First-principles data

Formula  Symmetry  Method  Remark  ΔH_f [eV per atom]
tetragonal Bi2Cs2La2S  I4/mmm  PBEsol  -  -1.1
C3H5NTe2  P-1  LDA  -  0.0
tetragonal Al6Co3Ni2Rh  I4/mmm  r2SCAN  doubtful  -0.7
trigonal Mo2NbS3Se3  P3m1  HSE06+D3(BJ)  doubtful: it includes the strain energy of another functional's geometry  -0.9